Computed values

r2SCAN-D4//ωB97X-D3(BJ) gives the gas-phase dissociative ionization e⁻ + Si(OH)2(OEt) → Si(OH)(OEt)⁺ + OH + 2 e⁻ (remark: not checked against measurements) a minimum energy thermochemically required for the reaction at 0 K of 11.93 eV.
PBEsol on r2SCAN geometries predicts that Al_Ta in a-TaN (mean over sites) (remark: not checked against measurements; a learned potential made the glass; some hops don't start from their lowest state; some hops end in hardly any well; sites were chosen for an easy hop of the host's atom) has a hopping barrier to a neighbouring vacant Ta site of 0.23 eV.
transition-state theory on PBEsol gives a lone Mo adatom on the Mn-alloyed Cu(100) surface, with Mn in 25% of top-layer sites (remark: not checked against measurements; a lower route may have been missed; functionals disagree on its spin; the added element's arrangement is assumed; the prefactor is assumed, and may be tenfold off) a kex per path, adatom ↔ surface atom (T = 25 °C) of 0.093 s⁻¹, a kex per path, adatom ↔ surface atom (T = 100 °C) of 70 s⁻¹, a kex per path, adatom ↔ surface atom (T = 250 °C) of 140000 s⁻¹ and a kex per path, adatom ↔ surface atom (T = 400 °C) of 1.1e+07 s⁻¹.
PBE0-D3(BJ)//ωB97X-D3(BJ) gives TeO₂F → TeOF + O (gas phase) (remark: not checked against measurements) a bond dissociation energy at 0 K of 2.47 eV.
r2SCAN+rVV10 predicts that the reaction O-AlMe(OiPr)* → O-AlHMe* + Me2C=O (β-hydride elimination; following O-H* + AlMe2(OiPr) → O-AlMe(OiPr)* + CH4; the grafted Al is bonded to one O and one OH of the surface) on α-cristobalite SiO₂(101) with 4.9 Q3 silanols (single Si-OH) per nm² (1.63 nm² cell) has a ZPE correction to the barrier of -0.18 eV and a difference in zero-point energy between the separated products and the reactant state (products minus reactant) of -0.24 eV.
LAK on r2SCAN geometries predicts that an O atom (bonded to 2 In and 2 Zn at 1.92 to 2.23 Å) in amorphous InGaZnO4 of low density (5.53 g/cm³) (defect-free, quenched sample 3) (remark: such values missed their lab check; a learned potential made the glass) has a C_Q(¹⁷O) of -1.27 MHz.
rev-vdW-DF2//r2SCAN+rVV10 predicts that the reaction Cu(acac)2 → Cu(acac)* + acac* (dissociative adsorption) on unpassivated Mo(110) surface (1.12 nm² cell) (remark: r2SCAN+rVV10 missed its lab check on barriers; a higher saddle may lie on the way; a lower path may exist; crowded by its periodic images; the saddle covers only a later part of the step; the saddle may be that of another motion) has an Ea from the start of the path of 0.04 eV, a TS energy vs. separated reactants of -5.12 eV and a ΔE‡_rev of 0.61 eV.
DFT-r2SCAN gives an In atom (bonded to 5 O; 3.36 Å from the defect) at interstitial H (charge +1; as a hydroxyl; nearest metals Zn at 2.2 Å, Ga at 2.5 Å, In at 2.7 Å, In at 2.7 Å and In at 2.7 Å) in amorphous phase of In-Ga-Zn-O with 5:1:3 cation stoichiometry (remark: such values missed their lab check, which had only other elements; a learned potential made the glass; the structure isn't a minimum in HSE06) a C_Q (e²qQ/h) of ¹¹⁵In of -219 MHz and an EFG tensor asymmetry of 0.89.